{"compound": "ordered MoSe0.5Te1.5", "space_group": "Imm2", "method": "rev-vdW-DF2", "harmonic average of the effective mass of holes over crystal directions [mₑ]": 1.446}
{"compound": "zinc-blende indium phosphide", "space_group": "F-43m", "system": "ε_[111] = +1%, uniaxial", "method": "PBE+D3(BJ)", "lowest Γ-point phonon frequency excluding acoustic modes (imaginary reported as negative) [1/cm]": 295.8}
{"compound": "SrCd2As2", "space_group": "P-3m1", "system": "+1.2% biaxial strain in the (0001) plane", "method": "HSE06@PBE", "computed E_g^dir [eV]": 0.827}
{"compound": "CeOS", "space_group": "F-43m", "method": "DFT-LDA", "remark": "doubtful", "relative permittivity ε_r (electronic contribution, averaged over directions)": 12.15, "zero-frequency electronic refractive index (directional average)": 3.486}
{"compound": "K2NaScF6", "space_group": "P4/mmm", "system": "P4/mmm ordering, 33% unlike pairs", "method": "AM05", "total-energy difference E − E(ordered Fm-3m) [meV atom⁻¹]": 91.06}
{"compound": "Al3SbAs2", "space_group": "P3m1", "system": "(0001)-plane biaxial strain: -4.5%, cell clamped out of plane", "method": "MACE-MPA-0 (machine-learned potential)", "remark": "without LO-TO splitting", "highest Γ-point phonon frequency [1/cm]": 402}
{"compound": "15R-ZnS", "space_group": "R3m", "method": "MACE-MPA-0 (machine-learned potential)", "enthalpy of formation [eV atom⁻¹]": -0.82, "lab value": "ZnS (zincblende, F-43m): formation enthalpy -205 kJ/mol, or -1.06 eV/atom (298 K)"}
{"compound": "Rb2Cu2Cl3Br3", "space_group": "Cm", "method": "DFT (PBE)", "computed electronic band gap [eV]": 0.00}
{"compound": "BaPt5", "space_group": "P6/mmm", "system": "-1.5% biaxial strain in the (0001) plane", "method": "SevenNet-0 (machine-learned potential)", "volume per atom [Å3/atom]": 19.7}
{"compound": "In4AlGaS6", "system": "2D sheet, in the unit cell of In4AlGaSe6", "method": "HSE06@PBE", "computed electronic band gap [eV]": 2.16}
{"compound": "WMo5N6", "space_group": "P-3m1", "system": "+6.75% shear strain between [0001] and [11-20]", "method": "PET-OMAD-S (machine-learned potential)", "strain energy E_s [meV atom⁻¹]": 40.78, "tangential stress [GPa]": 19.82}
{"compound": "PbCl2", "system": "sheet, +0.5% uniaxial strain along a shortest lattice vector", "method": "DFT (PBEsol)", "ionization potential (IP) [eV]": 7.26}